Relaxed structures from a DFT study of Zn2SnO4 (P4122) with Mo on 12.5% of the Zn sites (3.1×10²¹ cm⁻³); periodic array of neutral dopants, site beside 6 O, at the undoped r2SCAN lattice

They can include metastable forms, forms that only their symmetry keeps from distorting, and reference structures, such as a clean host or a free molecule. Many lattices were held, and may come from another functional.

A doped cell (1 Mo, 16 O, 4 Sn and 7 Zn atoms), relaxed in r2SCAN on the undoped crystal's lattice:
28
Lattice="6.133 0 0 0 6.133 0 0 0 8.6148" pbc="T T T"
Mo 5.875 1.195 0.011
O 5.423 5.599 0.05
O 4.835 3.051 0.131
Zn 1.449 4.528 1.039
O 6.082 1.596 2.085
O 3.215 1.666 2.158
Sn 4.689 3.142 2.17
O 3.205 4.64 2.206
Zn 4.682 0.076 2.27
O 6.098 4.596 2.339
Zn 1.583 1.572 3.24
O 4.536 3.232 4.24
Sn 3.036 4.705 4.297
Zn 0.009 4.764 4.324
O 4.55 6.077 4.297
O 1.581 3.202 4.394
O 1.567 6.1 4.383
Zn 4.507 1.583 5.357
O 0.138 4.549 6.322
O 2.858 1.555 6.447
O 2.965 4.528 6.386
Sn 1.457 3.034 6.465
Zn 1.421 6.131 6.469
O 6.099 1.589 6.556
Zn 4.631 4.395 7.36
O 1.663 0.014 8.539
O 1.573 2.796 8.537
Sn 3.196 1.333 8.599

A doped cell (1 Mo, 16 O, 4 Sn and 7 Zn atoms), relaxed in r2SCAN on the undoped crystal's lattice:
28
Lattice="6.133 0 0 0 6.133 0 0 0 8.6148" pbc="T T T"
Mo 0 1.412 0
Sn 3.066 1.375 0
O 4.551 2.89 0.072
O 4.585 6.131 0.051
Zn 1.53 4.532 1.109
O 3.235 1.537 2.09
O 6.115 1.598 2.061
Zn 4.734 0.002 2.185
Sn 4.66 3.083 2.176
O 3.182 4.568 2.23
O 6.049 4.576 2.214
Zn 1.593 1.566 3.246
O 4.557 3.217 4.243
Zn 0 4.745 4.307
Sn 3.066 4.729 4.307
O 4.585 6.091 4.251
O 1.576 3.217 4.371
O 1.548 6.091 4.364
Zn 4.54 1.566 5.369
Zn 1.399 0.002 6.429
Sn 1.473 3.083 6.439
O 0.084 4.576 6.4
O 2.951 4.568 6.385
O 2.898 1.537 6.525
O 0.018 1.598 6.554
Zn 4.603 4.532 7.505
O 1.582 2.89 8.542
O 1.548 6.131 8.564

A doped cell (1 Mo, 16 O, 4 Sn and 7 Zn atoms, net moment 3 μB), relaxed in r2SCAN on the undoped crystal's lattice:
28
Lattice="6.133 0 0 0 6.133 0 0 0 8.6148" pbc="T T T"
Mo 0 1.444 0
Sn 3.066 1.403 0
O 4.59 0.029 0.054
O 4.575 2.916 0.078
Zn 1.534 4.562 1.124
O 3.21 1.558 2.07
O 6.072 1.554 2.109
Sn 4.671 3.078 2.201
O 3.194 4.573 2.225
O 6.054 4.574 2.219
Zn 4.724 6.123 2.195
Zn 1.577 1.562 3.243
O 4.556 3.219 4.257
Sn 3.066 4.727 4.307
Zn 0 4.765 4.307
O 4.577 6.089 4.256
O 1.577 3.219 4.358
O 1.556 6.089 4.359
Zn 4.556 1.562 5.372
Sn 1.462 3.078 6.414
O 0.079 4.574 6.396
O 2.939 4.573 6.39
Zn 1.409 6.123 6.42
O 0.061 1.554 6.506
O 2.923 1.558 6.545
Zn 4.599 4.562 7.49
O 1.558 2.916 8.537
O 1.543 0.029 8.561
